crystal & case & theory & remark & ²⁵Mg isotropic hyperfine coupling constant [MHz] & axial component b of the ²⁵Mg hyperfine tensor (A$_{∥}$ = A$_{iso}$ + 2b) [MHz] \\
\hline
periclase (MgO) & Co$_{\mathrm{Mg}}$ center, charge 0, spin 3/2, about D2h symmetry, nucleus: Mg with 6 O at 2.09 to 2.10 Å, 4.21 Å from the atom with the most spin, mean of 6 alike & HSE06 & the isotropic part lacks core polarization & -0.55 & -0.11 \\